ordered Zr₀.₆Ti₀.₄N (space group Immm, No. 71) by HSE06 hybrid DFT => computed energy gap 0.00 eV
L12 TmAl₃, (111) facet, 4.8 Å thick layer by r2SCAN meta-GGA => D(E) averaged from about 0.2 eV below to about 0.2 eV above EF 1.865 states/eV per atom, degree of spin polarisation around EF -54.45 %, largest local spin magnetic moment μ_spin 1.493 μB
Al2TeSe (space group P3m1), Zn substituting for Al (site 2 of 4), 1 in 16 by mBJ (remark: doubtful: the moment doesn't fit the electron count, so bands are partly filled on this k-mesh) => net magnetic moment of the simulation cell (spin only) 0.792 μB, largest local spin magnetic moment μ_spin 0.061 μB
LiSc₂NbN₄ (space group Fmm2, No. 42), neutral nitrogen vacancy (next to 2 Li, 2 Nb and 2 Sc), 32-atom supercell, referenced to the pure elements by PET-OMat-S (machine-learned potential) => defect formation enthalpy ΔHf 1.93 eV
HfNbIn (space group I4mm, No. 107), (110) facet, 22.6 Å thick layer by HSE06 hybrid DFT => D(E) averaged from about 0.2 eV below to about 0.2 eV above EF 0.877 states/eV per atom
TbAgTe₂ (space group P4̄2₁m, No. 113), (100) facet, 6.9 Å thick layer by HSE06 hybrid DFT (remark: not the ground state) => conduction band minimum below the vacuum level 3.86 eV
ordered Hg₀.₅Zn₀.₅Se, (100)-cut slab, approximately 11 Å in thickness, {10-10}-oriented in the parent hexagonal frame, sulfur in place of the outermost selenium by DFT (PBEsol) => conduction band minimum below the vacuum level 4.78 eV
Y₂Pt₂Ga (space group P4/mbm, No. 127) by r2SCAN meta-GGA => D_calc 10.03 g cm⁻³, avg. NN distance rNN 2.821 Å, lattice parameter a 7.512 Å, lattice parameter c 3.741 Å, average nearest-neighbor distance around Ga (CN = 14) 3.288 Å
Ir₂Ga (space group P2/m, No. 10), palladium atom occupying an iridium lattice site (next to 6 Ga and 7 Ir), 1/16 substitution by MACE-MPA-0 (machine-learned potential) => ΔE_sub -0.45 eV
Mo₅Ge₃ (space group C2/c, No. 15), lead atom occupying a molybdenum lattice site (6-fold site), 1/20 substitution by r2SCAN meta-GGA => lattice parameter a 11.12 Å, b lattice parameter 9.853 Å, lattice parameter c 5.171 Å, ⟨d⟩ from the doped site to its 6 NNs 2.784 Å, ΔV/V (per-atom volumes) 3.436 %
Ba4Ca5 (space group I4/mmm), Y substituting for Ba, 1 in 12 by r2SCAN+SOC (remark: doubtful: it includes the strain energy of another functional's geometry) => ΔE_sub 0.72 eV
In₂Te, (100)-cut slab, thickness ≈ 9 Å, Tl substituted for the outermost In by HSEsol => workfunction 3.70 eV
Ca₄PdN₂ (space group Cmcm, No. 63), strontium atom occupying a calcium lattice site (4-fold site), 1/16 substitution by DFT (PBEsol) => ΔE_sub 0.23 eV
ordered Sc₀.₆In₀.₂Ga₀.₂N (space group Imm2, No. 44), (010) facet, 9.0 Å thick layer by HISS => computed direct band gap 2.666 eV
Ti₂CrIr₂CoGa₂ (space group P4̄m2, No. 115) by DFT (PBEsol) (remark: doubtful) => D(E) averaged from about 0.4 eV below to about 0.4 eV above EF 0.468 states/eV per atom, degree of spin polarisation around EF -68.65 %, largest local spin magnetic moment μ_spin 1.840 μB
PdSe2O5 (space group C2/c), Ag substituting for Pd, 1 in 4 by r2SCAN+rVV10 => net magnetic moment of the simulation cell (spin only) 1 μB, largest local spin magnetic moment μ_spin 0.453 μB
Ba₂GaSi₃ (space group Fmmm, No. 69) by r2SCAN meta-GGA => lattice parameter a 8.320 Å, b lattice parameter 10.31 Å, lattice parameter c 14.42 Å
Ir₃PtGe₄ (space group Pm, No. 6), ruthenium atom occupying an iridium lattice site (site 1 of 3), 1/12 substitution by rev-vdW-DF2 => D(E) averaged from about 0.4 eV below to about 0.4 eV above EF 0.406 states/eV per atom
FeNiTe (space group P3̄m1, No. 164), 2D form, thickness 1 layer by HSE06+D3(BJ) (remark: doubtful: it includes the strain energy of another functional's geometry) => heat of formation -0.12 eV atom⁻¹
Ca₂Rh₂Sb (space group C2/c, No. 15), (010) facet, 11.3 Å thick layer by DFT (PBEsol) => surface formation energy 1.24 J m-2
Fe₂Pt₅Ni₃ (space group C2/m, No. 12) by DFT (PBEsol) => D_calc 16.06 g cm⁻³, avg. NN distance rNN 2.614 Å, lattice parameter a 8.164 Å, b lattice parameter 3.803 Å, lattice parameter c 8.421 Å, β (conventional cell) 92.38 deg
MnCo₄Al₅ (space group P4/mmm, No. 123), (110) facet, 8.0 Å thick layer by vdW-DF-C09 => D(E) averaged from about 0.2 eV below to about 0.2 eV above EF 0.681 states/eV per atom, degree of spin polarisation around EF -5.27 %, largest local spin magnetic moment μ_spin 2.758 μB
TiPdNi₄ (space group F4̄3m, No. 216), gold atom occupying a palladium lattice site, 1/4 substitution by HSE12s => D(E) averaged from about 0.4 eV below to about 0.4 eV above EF 0.466 states/eV per atom
CsZnInP₂ (space group C2/m, No. 12), (010) facet, 6.2 Å thick layer by r2SCAN meta-GGA => ionization energy 3.71 eV
ordered Mg₀.₂₅Zn₀.₇₅O (space group P2₁/m, No. 11), (010) facet, 6.0 Å thick layer by HSE06 hybrid DFT (remark: doubtful: it includes the strain energy of another functional's geometry) => surface formation energy 1.71 J m-2
CdZn2Te3 (space group Cc), Tl substituting for Cd, 1 in 6 by M08-HX => net magnetic moment of the simulation cell (spin only) 1 μB, largest local spin magnetic moment μ_spin 0.241 μB
MnAg₄Au₄Cu₂ (space group Cm, No. 8) by HISS => computed energy gap 0.00 eV
Ge₆SnTe₈ (space group R3̄, No. 148), 2D form, number of layers: 2 by rev-vdW-DF2 => cleaving energy 0.39 J m-2
LaHCl2 (space group R3m) by HSE06+D3(BJ) => computed width of the largest electronic gap close to EF 5.517 eV, computed highest occupied to lowest unoccupied eigenvalue gap 5.517 eV
B2 VRu, iron atom occupying a vanadium lattice site, 1/16 substitution by PET-OMat-S (machine-learned potential) => ΔE_sub 0.16 eV
tetragonal perovskite SrNbO₃ (space group I4/mcm, No. 140), neutral strontium vacancy, 40-atom supercell, referenced to the pure elements by r2SCAN meta-GGA => defect formation enthalpy ΔHf 2.12 eV
InSnSe₃, neutral tin vacancy in a sheet, supercell size: 30 atoms by r2SCAN meta-GGA => height difference Δz between the highest and lowest atoms 3.742 Å, mean outward displacement of first-shell atoms from the defect site -0.555 Å, maximum host-atom displacement 1.304 Å